Simulation summary

When Al3NiSi2Tm3 (space group #189) is calculated with r²SCAN+rVV10, the average volume per atom is 17.9 Å3/atom.

When the (010) surface of LaGe (space group Cmcm) is calculated with r²SCAN+rVV10, the work function φ is 2.18 eV.

When As2K4Zn (space group #166) is calculated with r²SCANh, the total magnetic moment per atom is 0.00 μ_B/atom.

When F6NiTi (space group #148) is calculated with r²SCAN+rVV10, the calculated band gap is 2.79 eV.

We ran r²SCAN+U on sodium ferrite (NaFeO2) (space group #92) and found that its E_f is -1.79 eV atom⁻¹. When Na2Fe2O4 (phase not stated) is measured, the formation enthalpy is -1330.5 kJ/mol, or -1.7237 eV/atom (298 K).

When NaCl-type thorium monosulfide is calculated with r²SCAN, the E_f is -2.04 eV atom⁻¹. As measured, it has a formation enthalpy of -94.5 kcal/mol (single crystal, 298 K).

When the (0001) MnO3Zr surface (space group #161) is calculated with r²SCAN+U, the surface formation energy is 1.51 J/m2.

When ScOI (space group C2/m) is calculated with r²SCAN+rVV10, the E_f is -2.84 eV atom⁻¹.